Calculated properties

At the r2SCAN level, Ce3MgAlS7 [P63] (at a temperature of 600 K) shows a grain-interior phonon thermal conductivity parallel to a at 100 nm grain size of 0.76 W m-1 K-1, a lattice thermal conductivity κL of an individual 100 nm crystallite along the b axis of 0.76 W m-1 K-1 and an intragranular κ_lat along the c axis (grain size 100 nm) of 1.2 W m-1 K-1. At the r2SCAN and r2SCAN+rVV10 level, Ba5Ga4Te4S7 [Imm2] shows an εs of 12.1. At the HSE06 with spin–orbit coupling level, mobile holes (h⁺) in Li2O2 [Immm] shows a largest ratio of power factor to scattering time at room temperature of 7.6 ×10¹⁰ W/(m K² s), a largest ratio of power factor to scattering time at 600 K of 25 ×10¹⁰ W/(m K² s) and a largest ratio of power factor to scattering time at 900 K of 47 ×10¹⁰ W/(m K² s). According to r2SCAN+U+rVV10, CsMnCl3 [R-3m] has an rms vibrational amplitude of cesium along a single axis at T = 0 K of 0.051 Å, an rms vibrational amplitude of manganese along a single axis at T = 0 K of 0.051 Å and an rms vibrational amplitude of chlorine along a single axis at T = 0 K of 0.063 Å.